DFT results

At the r2SCAN+rVV10 level, a surface Zn atom (bonded to 4 O; 1.4 Å below the adsorbate-free surface's top heavy atom) beside the adsorbed product of the step OH* + NH3 → NH2* + H2O on hydroxylated wz-ZnO(0001) (5.6 μ-OH nm⁻²) (at a coverage of 0.92/nm²) (remark: the slab has an unscreened polarization field; the product may have lower forms) shows a shortest bond length Zn-O of 1.95 Å and a longest bond length Zn-O of 2.15 Å.